Calculated properties

With MS-PBEl, we obtain for HfNbSe₂Te₂ (Cm, #8) (remark: doubtful: it includes the strain energy of another functional's geometry) an enthalpy of formation of -0.80 eV atom⁻¹.
With SevenNet-0 (machine-learned potential), we obtain for Ca2Sc2O5 (P4/mmm) a softest optical mode frequency at q = 0 (negative if unstable) of -138.1 cm^-1.
With DFT (r2SCAN), we obtain for SnPbSi4CGe5 (R3) an a of 6.738 angstrom, a lattice parameter c of 19.60 angstrom, a density ρ of 5.260 g/cm3, a ⟨d_NN⟩ of 2.262 angstrom, a shortest Sn–X distance (X in the first shell) of 2.342 angstrom and a distance from tin to the furthest atom in its first coordination sphere of 2.576 angstrom.
With hybrid DFT (HSE06), we obtain for RbSc2TlSe4 (P-6m2) a density ρ of 5.374 g/cm3, a ⟨d_NN⟩ of 2.888 angstrom, an a of 3.985 angstrom, a lattice parameter c of 15.62 angstrom and a mean Sc-site bond distance (CN = 6) of 2.737 angstrom.